According to DFT (PBEsol), Ag₃LaBa₂O₆ in P4/mmm (remark: doubtful) has an average DOS within approximately ±0.4 eV of the Fermi level of 0.132 states/eV per atom.